Calculated properties

1. polar orthorhombic (Pca21) Hf0.5Zr0.5O2 with Sn on 6.25% of the cation sites, clamped to the polar phase's (001) plane at +2% biaxial strain, in its own lowest orientation, one quasi-random Hf15Zr15Sn2O64 cell: DFT-r2SCAN (remark: not checked against measurements) energy relative to the polar o-phase (Pca2_1) film -13.5 meV per formula unit